Computed values

DD-PBE0 on r²SCAN geometries run on additional molybdenum atom in the amorphous As2Se3 matrix, Fermi level at mid-gap (remark: the same calculation in r2SCAN missed its lab check; a learned potential made the glass; no lower charge was tried; the guest binds to a flaw of the glass in some cells) finished: thermodynamically stable charge state = 0.00 e
HSE06 on r²SCAN geometries run on Ag dissolved interstitially in amorphous silicon nitride SiN:H with 20% H, Fermi level at mid-gap (remark: not checked against measurements; the glass is a bond-switching model; the guest binds to a flaw of the glass in some cells) finished: thermodynamically stable charge state = 1 e
r²SCAN+rVV10 on r²SCAN geometries run on an extra Co atom in amorphous SiOₓ with x = 1.75, Fermi level at mid-gap (remark: not checked against measurements; the glass is a bond-switching model) finished: thermodynamically stable charge state = 0.00 e
r²SCAN+rVV10 on r²SCAN geometries run on additional Rh atom in organosilicate glass (SiCOH) with a 25% fraction of CH2 bridging groups, Fermi level at mid-gap (remark: not checked against measurements; the glass is a bond-switching model) finished: thermodynamically stable charge state = 0.00 e
r²SCAN+rVV10 on r²SCAN geometries run on additional molybdenum atom in the amorphous Ta3N5 matrix, Fermi level at mid-gap (remark: not checked against measurements; a learned potential made the glass) finished: thermodynamically stable charge state = 6 e
HSE06 on r²SCAN geometries run on AlN (aluminum nitride) (P63mc, #186), Ti replacing Al at a mixed edge–screw threading dislocation with an a+c Burgers vector, Burgers vector 1/3⟨11-23⟩, line along [0001], glide plane (1-100), lowest core structure found, one defect per 10.0 Å of line (remark: not checked against measurements) finished: equilibrium charge state q at the dislocation core for EF = E_VBM + Eg/2 = 1 e, ground-state charge of the defect in bulk material away from the dislocation, EF at the middle of the band gap = 1 e, Fermi level above the bulk VBM at which the defect at the core changes between charge states +1 and 0 = 3.14 eV, Fermi level above the bulk VBM at which the defect at the core changes between charge states 0 and -1 = 3.55 eV, Fermi level above the bulk VBM at which the defect at the core changes between charge states -1 and -2 = 4.05 eV, Fermi level above the bulk VBM at which the defect in the bulk changes between charge states +1 and 0 = 3.54 eV
HSE06 on r²SCAN geometries run on SiC (P63mc), interstitial B at the C core of the basal 90° Shockley partial, 4H polytype, Burgers vector 1/3⟨1-100⟩, line along ⟨11-20⟩, glide plane (0001), core structure: glide set, with the double-period reconstruction, one defect per 12.3 Å of line (remark: not checked against measurements) finished: equilibrium charge state q at the dislocation core for EF = E_VBM + Eg/2 = -1 e, ground-state charge of the defect in bulk material away from the dislocation, EF at the middle of the band gap = 1 e, Fermi level above the bulk VBM at which the defect at the core changes between charge states +1 and -1 = 1.35 eV, Fermi level above the bulk VBM at which the defect in the bulk changes between charge states +3 and +2 = 1.02 eV, Fermi level above the bulk VBM at which the defect in the bulk changes between charge states +2 and +1 = 1.48 eV, Fermi level above the bulk VBM at which the defect in the bulk changes between charge states +1 and -1 = 2.61 eV
HSE06 on r²SCAN geometries run on GaAs (gallium arsenide) (F-43m, #216), Ga-site Cd at the 30° As-core Shockley partial, Burgers vector 1/6⟨112⟩, line along ⟨110⟩, glide plane (111), core structure: glide set, with its core atoms paired along the line, one defect per 16.0 Å of line (remark: not checked against measurements) finished: equilibrium charge state q at the dislocation core for EF = E_VBM + Eg/2 = -1 e, ground-state charge of the defect in bulk material away from the dislocation, EF at the middle of the band gap = -1 e
HSE06 on r²SCAN geometries run on an extra Ti atom in amorphous Si4O5N2, Fermi level at mid-gap (remark: not checked against measurements; a learned potential made the glass; no lower charge was tried) finished: thermodynamically stable charge state = 0.00 e
HSE06 on r²SCAN geometries run on Si (Fd-3m, #227), Pd_Si at the 90° Shockley partial, Burgers vector 1/6⟨112⟩, line along ⟨110⟩, glide plane (111), core structure: glide set, with the double-period reconstruction, one defect per 15.4 Å of line (remark: not checked against measurements) finished: equilibrium charge state q at the dislocation core for EF = E_VBM + Eg/2 = 0.00 e, ground-state charge of the defect in bulk material away from the dislocation, EF at the middle of the band gap = 0.00 e, Fermi level above the bulk VBM at which the defect at the core changes between charge states 0 and -1 = 0.82 eV, Fermi level above the bulk VBM at which the defect at the core changes between charge states -1 and -2 = 0.93 eV, Fermi level above the bulk VBM at which the defect in the bulk changes between charge states +2 and +1 = 0.07 eV, Fermi level above the bulk VBM at which the defect in the bulk changes between charge states +1 and 0 = 0.36 eV
DFT-r2SCAN run on single Rh atom inserted into an amorphous SiCN:H network with 21 at.% H, Fermi level at mid-gap (remark: not checked against measurements; the glass is a bond-switching model; no lower charge was tried; the guest binds to a flaw of the glass in some cells) finished: thermodynamically stable charge state = -1 e
HSE06 on r²SCAN geometries run on additional aluminum atom in the amorphous Hf2Si2O5N2 matrix, Fermi level at mid-gap (remark: not checked against measurements; a learned potential made the glass) finished: thermodynamically stable charge state = 3 e
r²SCAN+rVV10 on r²SCAN geometries run on additional tantalum atom in the amorphous Si2N2O matrix, Fermi level at mid-gap (remark: not checked against measurements; a learned potential made the glass; the guest binds to a flaw of the glass in some cells) finished: thermodynamically stable charge state = 1 e
DD-PBE0 on r²SCAN geometries run on additional sodium atom in the amorphous Sc2O3 matrix, Fermi level at mid-gap (remark: not checked against measurements; a learned potential made the glass) finished: thermodynamically stable charge state = 1 e
HSE06 on r²SCAN geometries run on InP (indium phosphide) (F-43m, #216), Cu interstitial at the In-core Lomer dislocation, Burgers vector 1/2⟨110⟩, line along ⟨110⟩, glide plane (001), core structure: 5/7 ring, one defect per 16.7 Å of line (remark: not checked against measurements; the crystal between the cell's cores is strongly sheared) finished: equilibrium charge state q at the dislocation core for EF = E_VBM + Eg/2 = 1 e, ground-state charge of the defect in bulk material away from the dislocation, EF at the middle of the band gap = 1 e
r²SCAN+rVV10 on r²SCAN geometries run on an extra Y atom in amorphous Ta2O5, Fermi level at mid-gap (remark: not checked against measurements; a learned potential made the glass) finished: thermodynamically stable charge state = 3 e
DD-PBE0 on r²SCAN geometries run on additional zinc atom in the amorphous ZrSiO4 matrix, Fermi level at mid-gap (remark: not checked against measurements; a learned potential made the glass) finished: thermodynamically stable charge state = 2 e
DFT-r2SCAN run on additional zinc atom in the amorphous SrTiO3 matrix, Fermi level at mid-gap (remark: not checked against measurements; a learned potential made the glass) finished: thermodynamically stable charge state = 2 e
HSE06 on r²SCAN geometries run on an extra Sr atom in hydrogenated amorphous silicon carbide (SiC:H) with 42% H, Fermi level at mid-gap (remark: not checked against measurements; the glass is a bond-switching model; no lower charge was tried) finished: thermodynamically stable charge state = 0.00 e
HSE06 on r²SCAN geometries run on additional rhodium atom in the amorphous ZnSnO3 matrix, Fermi level at mid-gap (remark: not checked against measurements; a learned potential made the glass) finished: thermodynamically stable charge state = 3 e
HSE06 on r²SCAN geometries run on GaP (gallium phosphide) (F-43m, #216), In_Ga substitutional defect at a 30° Shockley partial with Ga core, Burgers vector 1/6⟨112⟩, line along ⟨110⟩, glide plane (111), core structure: glide set, with its core atoms paired along the line, one defect per 15.4 Å of line (remark: not checked against measurements) finished: equilibrium charge state q at the dislocation core for EF = E_VBM + Eg/2 = 0.00 e, ground-state charge of the defect in bulk material away from the dislocation, EF at the middle of the band gap = 0.00 e
r²SCAN+rVV10 on r²SCAN geometries run on extra silver atom in amorphous hydrogenated silicon carbide (a-SiC:H) with H content of 42%, Fermi level at mid-gap (remark: not checked against measurements; the glass is a bond-switching model; no lower charge was tried) finished: thermodynamically stable charge state = -1 e
HSE06 on r²SCAN geometries run on Ni_i in a-C:H with 36 at.% H, Fermi level at mid-gap (remark: not checked against measurements; the glass is a bond-switching model) finished: thermodynamically stable charge state = 0.00 e
DFT-r2SCAN run on Ge_i in a-C:H with 36 at.% H, Fermi level at mid-gap (remark: not checked against measurements; the glass is a bond-switching model; no lower charge was tried) finished: thermodynamically stable charge state = 0.00 e